Simulation summary

Task: estimate the GGA-PBEsol result for P_O (site 2 of 2) in beta-BeH₂O₂ (1 in 16).
Answer: net spin moment of the cell 1 μB

Task: estimate the GGA-PBEsol result for Br₄K₂Sn(110) surface (C2/m) (8.1 Å film).
Answer: electron affinity 2.9 eV